## MoO(OH) (I4/m)
r²SCAN+U results
G: 19 GPa
tensile modulus: 51 GPa

## B-type Nd2O3 (C2/m)
r²SCAN+U results
G: 54 GPa
tensile modulus: 142 GPa

## Rb2Mg7Mo12O32 (P-3m1)
r2SCAN results
G: 39 GPa
tensile modulus: 107 GPa

## Ni4TiGeRe4Te2O28 (P312)
r²SCAN+U+rVV10 results
G: 39 GPa
tensile modulus: 97 GPa